Calculated properties

* InScTi2Ag2 (I4mm): DFT-PBEsol mean density of states in a window of roughly ±0.4 eV centred on E$_{F}$ 1.096 states/eV per atom, spin polarisation of the electronic states near the Fermi level 9.34 %, Voigt–Reuss–Hill shear modulus 35.14 GPa, isotropic Young's modulus in the Voigt–Reuss–Hill (VRH) scheme 94.47 GPa, maximum zone-centre vibrational frequency of the computational cell 244.1 cm⁻¹, max. atomic spin moment m$_{s}$ 0.871 μB
* B4 Ga3 Sb7 (R3m, #160): DFT-r2SCAN mean density of states in a window of roughly ±0.4 eV centred on E$_{F}$ 0.070 states/eV per atom
* Au10 Cr1 Mo1 (C2/m, #12): rev-vdW-DF2 mean density of states in a window of roughly ±0.4 eV centred on E$_{F}$ 0.641 states/eV per atom, spin polarisation of the electronic states near the Fermi level 18.48 %, max. atomic spin moment m$_{s}$ 3.563 μB
* La3AlC (Pm-3m): DFT-r2SCAN mean density of states in a window of roughly ±0.4 eV centred on E$_{F}$ 0.690 states/eV per atom, maximum zone-centre vibrational frequency of the computational cell 393.9 cm⁻¹
* Fe3 Pt8 Ru1 (C2/m, #12): AM05 (remark: not the ground state) mean density of states in a window of roughly ±0.4 eV centred on E$_{F}$ 0.937 states/eV per atom, spin polarisation of the electronic states near the Fermi level -1.84 %, max. atomic spin moment m$_{s}$ 2.940 μB
* Nb10 Ni1 Re1 (I4/mmm, #139): DFT (LDA) mean density of states in a window of roughly ±0.4 eV centred on E$_{F}$ 0.917 states/eV per atom
* Ba2CaGaO (P4/mmm): DFT-r2SCAN mean density of states in a window of roughly ±0.4 eV centred on E$_{F}$ 0.466 states/eV per atom, maximum zone-centre vibrational frequency of the computational cell 396.5 cm⁻¹
* In8 Ni3 Pd1 (Pm$\bar{3}$m, #221): DFT-HSE06 (remark: doubtful) mean density of states in a window of roughly ±0.4 eV centred on E$_{F}$ 0.312 states/eV per atom
* ScCu3AuSn (R3m): DFT-PBEsol mean density of states in a window of roughly ±0.4 eV centred on E$_{F}$ 0.568 states/eV per atom, maximum zone-centre vibrational frequency of the computational cell 288.3 cm⁻¹
* La10 N1 P1 (P2/m, #10): DFT-PBEsol mean density of states in a window of roughly ±0.4 eV centred on E$_{F}$ 1.309 states/eV per atom, Voigt–Reuss–Hill shear modulus 15.02 GPa, isotropic Young's modulus in the Voigt–Reuss–Hill (VRH) scheme 38.32 GPa, ν$_{H}$ 0.276, longitudinal sound speed in the polycrystalline material 2.787 km s⁻¹, aggregate shear-wave velocity V$_{S}$ 1.551 km s⁻¹
* Au2 Cu1 La3 Pt6 (C2/m, #12): WC mean density of states in a window of roughly ±0.4 eV centred on E$_{F}$ 0.319 states/eV per atom
* Mg1 Nb2 O5 (Cmcm, #63), on the lattice of MgTi2O5: N12 mean density of states in a window of roughly ±0.4 eV centred on E$_{F}$ 0.338 states/eV per atom
* Cu1 Pd3 (Pm$\bar{3}$m, #221): DFT-PBEsol mean density of states in a window of roughly ±0.4 eV centred on E$_{F}$ 0.986 states/eV per atom
* Hf1 N6 Ti5 (P$\bar{3}$m1, #164): DFT-HSE06 mean density of states in a window of roughly ±0.4 eV centred on E$_{F}$ 0.321 states/eV per atom
* Ba4Ga4Al3Si (I-42m): MS0 (remark: doubtful) mean density of states in a window of roughly ±0.4 eV centred on E$_{F}$ 0.369 states/eV per atom
* S3 Sc2 Se1 Y2 (Pm, #6): DFT-r2SCAN mean density of states in a window of roughly ±0.4 eV centred on E$_{F}$ 0.405 states/eV per atom, maximum zone-centre vibrational frequency of the computational cell 329.1 cm⁻¹, YScSe$_{2}$–YScS$_{2}$ mixing energy (R3m endmembers as reference) 30.49 meV/atom
* Cd1 Hg1 Se2 Sn2 (Pm, #6): DFT (LDA) mean density of states in a window of roughly ±0.4 eV centred on E$_{F}$ 0.308 states/eV per atom
* Al1 B8 Mo2 Ta1 (P6/mmm, #191): DFT-r2SCAN mean density of states in a window of roughly ±0.4 eV centred on E$_{F}$ 0.295 states/eV per atom
* Ce3 Ni2 O6 (I4/mmm, #139): DFT-HSE06 mean density of states in a window of roughly ±0.4 eV centred on E$_{F}$ 0.197 states/eV per atom, spin polarisation of the electronic states near the Fermi level 98.82 %, max. atomic spin moment m$_{s}$ 0.839 μB
* Ni3Sb (I4/mmm): DFT-HSE06 mean density of states in a window of roughly ±0.4 eV centred on E$_{F}$ 0.464 states/eV per atom
* Al1 Nb1 Pd2 (P4/mmm, #123): SCAN mean density of states in a window of roughly ±0.4 eV centred on E$_{F}$ 0.571 states/eV per atom
* NiPd4Bi (C2/m): DFT-r2SCAN mean density of states in a window of roughly ±0.4 eV centred on E$_{F}$ 0.939 states/eV per atom, maximum zone-centre vibrational frequency of the computational cell 201.8 cm⁻¹
* Ag2 Pd1 Pt1 (F222, #22): DFT-HSE06 mean density of states in a window of roughly ±0.4 eV centred on E$_{F}$ 0.368 states/eV per atom, maximum zone-centre vibrational frequency of the computational cell 194.2 cm⁻¹, PdAg–PtAg mixing energy (I41/amd endmembers as reference) 6.721 meV/atom
* ordered W$_{0.25}$Mo$_{0.75}$ (Immm, #71): DFT-PBEsol mean density of states in a window of roughly ±0.4 eV centred on E$_{F}$ 0.608 states/eV per atom, maximum zone-centre vibrational frequency of the computational cell 270.0 cm⁻¹